Calculated properties

* inverse Heusler Fe$_2$CoGe, Pd dopant on a Co site, 1 in 8: PBEsol density of states within about 0.4 eV of the Fermi level 0.636 states/eV per atom, spin polarisation near the Fermi level -10.41 %, net spin moment of the cell 40.99 μB, largest spin moment on one atom 2.671 μB
* MnHfSb$_2$ (P$\bar{3}$m1), (10$\bar{1}$0) slab, 3.4 Å film: PBEsol magnetic moment 0.76 μB per atom
* Nb$_2$MnPd (P4/mmm), Co dopant on a Pd site, 1 in 8: PET-OMat-S (machine-learned potential) substitution energy 0.98 eV
* CsGaBiH (P3m1), (11$\bar{2}$0) slab, 6.8 Å film: HISS ionization energy 4.09 eV
* K2NiF4-type K$_2$CoF$_4$, (001) slab, 19.6 Å film: MS-B86bl density of states within about 0.2 eV of the Fermi level 0.568 states/eV per atom, spin polarisation near the Fermi level -100 %, largest spin moment on one atom 2.734 μB
* orthorhombic MgSiO$_3$ perovskite, W dopant on a Mg site, 1 in 8: PBEsol (remark: doubtful: the cell isn't fully relaxed) net spin moment of the cell 2 μB, largest spin moment on one atom 1.029 μB
* NbWMo2Si8 (I4/mmm), neutral Si vacancy (next to 4 Mo, 1 Nb and 5 Si), 24-atom cell, from the pure elements: r²SCAN formation energy 3.03 eV
* Co2ZnSi (Cmmm): TM volume 10.8 Å³ per atom
* Pt$_{10}$PbGeP$_2$ (I4/mmm): PBEsol volume 15.6 Å³ per atom
* In$_3$AlGa$_2$P$_6$ (Cm): r²SCAN formation energy -0.46 eV per atom
* CaZnGa$_3$ (I$\bar{4}$m2), (100) slab, 4.2 Å film: r2SCAN+D4 work function 3.87 eV
* In7P5Sb2 (R3m): N12 computed gap between filled and empty levels 0.000 eV
* YFe$_4$Sn$_6$ (I$\bar{4}$2m), (001) slab, 9.4 Å film: r²SCAN magnetic moment 0.93 μB per atom
* In2NP (P3m1), S substituting for N (site 2 of 4), 1 in 12: r²SCAN lattice constant a 3.887 Å, lattice constant c 25.40 Å, mean distance from the doped site to its 4 nearest neighbours 2.642 Å, change in volume per atom 2.103 %
* NbIrNi4 (F-43m), neutral Ir vacancy, 24-atom cell: HISS density of states within about 0.4 eV of the Fermi level 0.520 states/eV per atom
* W$_2$IrRh$_3$Al$_2$ (I4mm): PET-MAD-S 1.6 (machine-learned potential) shear modulus (Hill average) 127.7 GPa, Young's modulus (Hill average) 320.6 GPa, highest zone-centre vibration of the computed cell 378.3 cm⁻¹, energy of mixing from WRh2Al and WIr2Al in the P4/mmm structure -6.964 meV/atom, Poisson's ratio (Hill average) 0.255, longitudinal speed of sound in a polycrystal 5.338 km/s
* ordered Ge$_{0.5}$Si$_{5.5}$C (Cm): r²SCAN density of states within about 0.4 eV of the Fermi level 0.043 states/eV per atom
* Hf$_5$SSe$_8$Te (Cm), 2D slab, 1 layer: vdW-DF2 (remark: doubtful: it includes the strain energy of another functional's geometry) formation energy -1.22 eV per atom
* Ca$_2$CoTeO$_6$ (P2$_1$/c), (010) slab, 8.4 Å film: r²SCAN electron affinity 4.84 eV
* ordered Sn$_{0.375}$Si$_{0.625}$ (I$\bar{4}$2m), neutral vacancy on the Sn sublattice (site 2 of 2), 40-atom cell: WC computed gap between filled and empty levels 0.000 eV
* GdPtSi, (110) film, about 7 Å thick, with Ni for the outermost Pt: PBEsol density of states within about 0.2 eV of the Fermi level 0.808 states/eV per atom, spin polarisation near the Fermi level -4.42 %, largest spin moment on one atom 7.004 μB
* SnGeSSe3 (P3m1), neutral S-on-Sn antisite (next to 3 S and 3 Se), 36-atom cell, from the pure elements: LDA (remark: doubtful: it includes the strain energy of another functional's geometry) formation energy 1.81 eV
* Cu$_2$SiTe$_3$ (Cm), neutral Cu antisite on the Si site, 30-atom cell, from the pure elements: PBEsol formation energy -0.04 eV
* HfB$_{12}$ (Fm$\bar{3}$m), Ga dopant on a B site, 8.33% Ga: WC density of states within about 0.4 eV of the Fermi level 0.124 states/eV per atom